Formula, Case, Theory, Remark, IR band intensity per simulation cell (electric field along the surface normal) [km/mol]
α-cristobalite SiO2(101) with 4.9 single silanols per nm², "band of the Si-O stretch of OH bonded to Si (mixed with the bend of OH bonded to Si; motion of the slab's own bonds; one mode per cell) at the reacting site before the step Hf-O-H* + Ti(OMe)4 → Hf-O-Ti(OMe)3* + MeOH (earlier: HfCl4 binds at O-H and loses Cl as HCl, then H2O replaces the grafted group's Cl with OH, releasing HCl (three times)), 1.6 nm² cell", rev-vdW-DF2, not checked against measurements, 55